HP-Bi2O3 by r²SCAN+rVV10 => largest acousto-optic figure of merit for longitudinal sound 48.70 10⁻¹⁵ s³/kg, largest Brillouin figure n⁷p²/ρv 898.3 10⁻⁹ m² s/kg, change of the mean refractive index with pressure 29.21 10⁻³ per GPa, largest stress-optic coefficient 8.28 per TPa
SiC (P-3m1, No. 164) by r2SCAN => density 3.17 g/cm³, cohesive energy 6.34 eV/atom [expt.: SiC (4-layer polytype, P63mc): density 3.21 g/cm³ (ceramic, sintered, mixed 4H/6H, powder with 0.6 wt% O); SiC (phase not stated): cohesive energy 1230 kJ/mol]
K2Hg2Cd4Te7 (P42nm, No. 102) by HSE06 => energy of formation -0.63 eV per atom
SnWO4 (P-1, No. 2) by r²SCAN+rVV10 => density 6.93 g/cm³, energy above competing phases 68 meV/atom, cohesive energy 5.88 eV/atom
Ba2Fe2SiO7 (Cmm2, No. 35) by r²SCAN+U => net moment 0.00 μB per atom
Ag3VSe4 (P-43m, No. 215), element: Ag by r²SCAN+rVV10, harmonic => root-mean-square displacement of Ag along one axis at 298 K by r2SCAN 0.200 Å
Na4(CN)2(CN2) (I-42d), (112) surface by r2SCAN (remark: perhaps lowered by a distortion) => surface energy 0.24 J/m²
Hg2AsP3 (Pc) by HSE06 => theoretical band gap 1.61 eV
HfTa3O6 (R-3, No. 148), temperature: 300 by Boltzmann equation in r²SCAN => mean lattice thermal conductivity at 300 K by the Boltzmann equation in r2SCAN 13.06 W/(m K), lattice thermal conductivity in its worst direction at 300 K by the Boltzmann equation in r2SCAN 12.35 W/(m K), ratio of the best direction's lattice thermal conductivity to the worst's at 300 K by the Boltzmann equation in r2SCAN 1.17, mean width of the phonons, as a share of their frequency, at 300 K by the Boltzmann equation in r2SCAN 0.88 %, share of the lattice thermal conductivity that is tunnelling between modes at 300 K by the Boltzmann equation in r2SCAN 1.46 %
BeZnC (F-43m, No. 216) by G0W0 with spin-orbit coupling => theoretical band gap 1.80 eV
W4As2Se11 (P3, No. 143) by r²SCAN+rVV10 => volume 24.9 Å³ per atom
chalcopyrite MgSiP2 (I-42d), (116) surface by r²SCAN+rVV10 => surface energy 1.17 J/m²
AlC2N (R3m, No. 160) by HSE06 => energy of formation 0.08 eV per atom
Sr2GeI2 (P21/m, No. 11), (1 1 2) face by r²SCAN+rVV10 => surface energy 0.42 J/m²
TlBa6Ag3Te14 (P63/mcm, No. 193) by r²SCAN+rVV10 => bulk modulus 37 GPa
Sr3Ca2ZrIr (P4/nmm, No. 129) by r2SCAN => density 3.65 g/cm³, energy above competing phases 12 meV/atom, cohesive energy 3.46 eV/atom, states at Fermi level 0.77 per eV per atom
Fe2Pd (Immm, No. 71), (0 0 1) face by r2SCAN => surface energy 1.97 J/m²
NiTa2O6 (P42/mnm, No. 136) by r²SCAN+U, with HSE06's ε∞ => highest vibration at Γ, with the longitudinal shift 886 cm⁻¹, static birefringence 0.54
LiInAlGeSb (R3m, No. 160) by r²SCAN+rVV10 => volume 24.3 Å³ per atom
Bi4S (R-3m) by r²SCAN, intrinsic part, bands filled at 300 K => spin Hall conductivity in r2SCAN 385 ħ/e S/cm, spin Hall conductivity in r2SCAN with the spin along its own flow 78 ħ/e S/cm
Cr3TiO6 (P1, No. 1) by r²SCAN+U => volume 10.0 Å³ per atom
RaUO4 (Pbcm, No. 57) by r²SCAN+U => net moment 0.00 μB per atom
Tl2Nb2O7 (I212121) by SCAN => density 7.75 g/cm³
KSb3S5 (P21/c, No. 14) by r²SCAN+rVV10 => net moment 0.00 μB per atom
Ca6Mg(CO3)7 (R-3, No. 148) by r2SCAN => net moment 0.00 μB per atom
CuRuSe4 (P21/c, No. 14) by r2SCAN => volume 18.5 Å³ per atom
CdCN2 (P63/mmc, No. 194), wavelength: 589 by HSE06 with independent particles, at long wavelengths => long-wave refractive index by independent particles on HSE06's bands 1.99, long-wave birefringence by independent particles on HSE06's bands 0.652
MnGa2GeN4 (I-42m, No. 121) by r²SCAN+rVV10 => energy of formation -0.55 eV per atom
HgCd2ZnSb4 (P21, No. 4) by HSE06 => net moment 0.00 μB per atom
BaTaN2 (P4/nmm), (001) surface by r2SCAN => surface energy 0.20 J/m²
Li2VO2F (P-3m1) by r²SCAN+U => volume 8.7 Å³ per atom
HgMoAs2Se2 (P3m1) by r²SCAN+rVV10 => density 7.19 g/cm³, energy above competing phases 43 meV/atom, cohesive energy 3.38 eV/atom